Calculations on monoclinic Cl1 In1 S1 (P21/m) with HSE06+D3 yield a mean distance from the In site to its 4 nearest neighbours of 2.465 Å.